## CoCp2 adsorbed on bare RuAl(110), 1.00 intact molecules per nm²
r2SCAN+rVV10 results
remark: partly dissociated, with a bond stretched by over 18%; at best metastable, as a reacted form is lower in r2SCAN+rVV10
d_min(Co_ads-Ru_surf): 2.86 angstrom
d_min(Co_ads-Al_surf): 2.60 angstrom
d_min(C_ads-Ru_surf): 2.10 angstrom
d_min(H_ads-Ru_surf): 1.81 angstrom
largest change in cobalt-carbon bond length on adsorption: 0.693 angstrom
largest change in carbon-hydrogen bond length on adsorption: 0.134 angstrom

## dicobalt hexacarbonyl tert-butylacetylene adsorbed on Ru(0001), with a quarter layer of O in hcp hollows (2×2), coverage 0.57 per nm², intact
rev-vdW-DF2 results
remark: partly dissociated, with a bond stretched by over 18%; at best metastable, as a reacted form is lower in r2SCAN+rVV10; a bond of the surface opens
d_min(Co_ads-Ru_surf): 2.53 angstrom